First-principles data

GaBiO4 [Cmmm], +2.25% shear strain between [100] and [001] by DFT (PBEsol) (remark: without LO-TO splitting) => top zone-centre optical mode 675 1/cm
rhombohedral Pb3SSnTe3 [R3m] by DFT (PBEsol) (remark: without LO-TO splitting) => top zone-centre optical mode 181 1/cm